First-principles data

1. In$_2$Ga$_2$As$_3$Bi (space group P3m1): GGA-PBEsol density 6.048 g cm⁻³, mean nearest-neighbour distance 2.582 angstrom, lattice parameter a 4.237 angstrom, c lattice constant 14.18 angstrom, Bi-site bond length averaged over the 4 nearest neighbours 2.798 angstrom
2. Sn$_2$PbBaO$_6$ (space group P4/mmm): r²SCAN density 8.118 g cm⁻³, mean nearest-neighbour distance 2.219 angstrom, lattice parameter a 4.109 angstrom, c lattice constant 8.211 angstrom, Sn-site bond length averaged over the 6 nearest neighbours 2.054 angstrom